At the r²SCAN+rVV10 level, a surface Ta atom (bonded to 5 N, and to O of the adsorbate; 0.6 Å below the adsorbate-free surface's top heavy atom; one of 2 alike) beside reacted EtCOOH (split into C3H5O2 (on Ta) and H (on Ta)) on distorted cubic TaN(100) without adsorbates (at a coverage of 0.65/nm²) (remark: the thin slab distorts; the surface is metastable, as it has a lower form; other products may be lower) shows a shortest Ta-N bond distance of 2.20 Å, a distance from Ta to its farthest bonded N neighbor of 2.35 Å and a length of the Ta-O bond to the adsorbed species of 2.11 Å.